DFT results

Compound	Symmetry	Case	Theory	Result
Na2HPSe4	P1	on the lattice of Cu2HPSe4	r2SCAN	average nearest-neighbor distance 2.085 Å; mean Na-site bond distance (CN = 4) 2.695 Å
Pd3Sb4Sr2	P-4m2, No. 115	on the lattice of Sr2Ni3Sb4	r2SCAN	average nearest-neighbor distance 2.750 Å; mean Pd-site bond distance (CN = 4) 2.576 Å
Au6HfMn	C2/m, No. 12	+3.6% uniaxial strain along [010], other dimensions held	PBEsol	average nearest-neighbor distance 2.845 Å; shortest center-to-vertex distance in the Hf coordination polyhedron 2.879 Å; longest center-to-vertex distance in the Hf coordination polyhedron 2.980 Å
Ac2SiI2	P-3m1	+2% biaxial strain in the (0001) plane, other dimensions held	rev-vdW-DF2	average nearest-neighbor distance 3.298 Å; shortest center-to-vertex distance in the Ac coordination polyhedron 3.210 Å; longest center-to-vertex distance in the Ac coordination polyhedron 3.430 Å
CaCu4As2	R-3m	+1.2% shear strain between [11-20] and [1-100]	r2SCAN	average nearest-neighbor distance 2.514 Å; shortest center-to-vertex distance in the As coordination polyhedron 2.434 Å; longest center-to-vertex distance in the As coordination polyhedron 2.449 Å
Al3CoIrNiZr3	P-6, No. 174	+3.6% biaxial strain in the (0001) plane, other dimensions held	r2SCAN	average nearest-neighbor distance 2.626 Å; shortest center-to-vertex distance in the Zr coordination polyhedron 2.730 Å; longest center-to-vertex distance in the Zr coordination polyhedron 3.138 Å
AlCd3Pt4	I4/mmm, No. 139	on the lattice of Pt4Zn3Al	r2SCAN	average nearest-neighbor distance 2.635 Å; mean Cd-site bond distance (CN = 12) 2.742 Å
Co4Ni3Pt	Pmm2, No. 25	+2% biaxial strain in the (010) plane, other dimensions held	PBEsol	average nearest-neighbor distance 2.460 Å; shortest center-to-vertex distance in the Pt coordination polyhedron 2.575 Å; longest center-to-vertex distance in the Pt coordination polyhedron 2.642 Å
CmO2	Fm-3m, No. 225	-1.5% biaxial strain in the (111) plane, other dimensions held	PBEsol	average nearest-neighbor distance 2.288 Å; minimum first-shell distance around Cm 2.288 Å; largest Cm–neighbour separation in the first coordination sphere 2.313 Å
GeNiO3	R-3, No. 148	on the lattice of NiTiO3	HSE06	average nearest-neighbor distance 1.920 Å; mean Ge-site bond distance (CN = 6) 1.925 Å
Cu4Ge3Sr	P4/mmm, No. 123	on the lattice of SrAg4Ge3	r2SCAN	average nearest-neighbor distance 2.693 Å; mean Cu-site bond distance (CN = 4) 2.594 Å
CuAl2-type iron digermanide	-	+3% shear strain between [110] and [001]	PBEsol	average nearest-neighbor distance 2.478 Å; shortest center-to-vertex distance in the Ge coordination polyhedron 2.483 Å; longest center-to-vertex distance in the Ge coordination polyhedron 3.107 Å